Q: What does PBEsol+SOC give for KBe4As3 (space group P4/mmm) (remark: doubtful: the gap is so narrow that the bands may be inverted)?
A: The mean electron mass is 0.40 m_e.

Task: estimate the SCAN result for Rb2SeCl6 (space group Fm-3m).
Answer: mean electron mass 0.54 m_e

Task: estimate the OFR2 result for Sr2La2ZnW2O12 (space group R-3) (remark: doubtful).
Answer: mean electron mass 2.13 m_e

Task: estimate the HSE03 result for C6H7NO3 (space group P21/m) (at 6 GPa).
Answer: mean electron mass 2.44 m_e